Ca5H2Si2O8 in P21/c, ion: Cu, by: interstitial, directions: 1
functional: a learned potential (on structures that it relaxed and DFT didn't)
copper interstitial migration energy along the most favorable pathway (machine-learning potential): 1.92 eV

LuNi3B2 in Cmmm
functional: r²SCAN
volume: 10.6 Å³/atom

RaPo in No. 225, (100) surface plane
functional: band alignment in G0W0 (on r2SCAN's bands)
quasiparticle ionisation energy (IE) from G_0W_0: 5.35 eV
depth of the G0W0 conduction band minimum below the vacuum level at the most stable surface: 2.50 eV

lead hafnate (PbHfO₃) in No. 148
functional: r²SCAN
net magnetization: 0.00 Bohr magnetons per atom

BaMgNi₃O₈ in No. 166
functional: r2SCAN+U
theoretical electronic band gap: 1.63 eV

BeZnGe2As4 in I-4, (103) surface
functional: r²SCAN
remark: may be polar
E_surf: 0.89 J/m^2

La₅Ag₂Sb in No. 140
functional: r2SCAN+rVV10
ρ: 7.03 g cm⁻³
decomposition energy ΔEd (compound minus competing phases): 39 meV per atom
E_coh: 4.28 eV per atom
DOS at EF: 0.99 per eV per atom

W₃F₁₆ in No. 2
functional: r2SCAN+rVV10
net magnetization: 0.00 Bohr magnetons per atom